Computed values

formula; space group; case; functional; remark; result
marcasite-type FeSe2; Pnnm; As on Se's site; DFT-HSE06; -; "(-1/0) charge transition level above the VBM 0.74 eV; (-1/0) charge transition level below the CBM 0.85 eV"
rhombohedral perovskite lanthanum aluminium oxide; -; Sr_{La}–F_{O} center; PBE0; -; (0/+1) charge transition level above the VBM 0.46 eV
Ca2HfZrO6; P21/c, #14; V_{Ca}; r2SCAN with HSE06 band edges; further charges may be stable; (+2/+3) charge transition level above the VBM 0.60 eV
GaAlN2; I-42d; Mn on Ga's site; r2SCAN with HSE06 band edges; -; "(0/+1) charge transition level above the VBM 1.57 eV; (-1/0) charge transition level above the VBM 2.37 eV"
AgAl3As2Te2; P-4m2; Tb on Ag's site; DFT-HSE06; "further charges may be stable; 4f levels left out"; "(+1/+2) charge transition level above the VBM 0.98 eV; (+1/+2) charge transition level below the CBM 0.55 eV"
half-Heusler yttrium platinum antimonide; -; V_{Y}; DFT-HSE06; -; "(-1/0) charge transition level above the VBM 0.01 eV; (-1/0) charge transition level below the CBM 0.78 eV; (-2/-1) charge transition level above the VBM 0.05 eV; (-2/-1) charge transition level below the CBM 0.74 eV; (-3/-2) charge transition level above the VBM 0.11 eV; (-3/-2) charge transition level below the CBM 0.68 eV"
Ca2Ge3O8; C2/m, #12; V_{Ca}; r2SCAN with HSE06 band edges; further charges may be stable; "(+2/+3) charge transition level above the VBM 0.62 eV; (+2/+3) charge transition level below the CBM 4.44 eV"
Cu2InBSe4; I-4; Sn on In's site; DD-RSH-CAM; -; "(0/+1) charge transition level above the VBM 1.45 eV; (0/+1) charge transition level below the CBM 0.67 eV; (-1/0) charge transition level above the VBM 1.71 eV; (-1/0) charge transition level below the CBM 0.41 eV"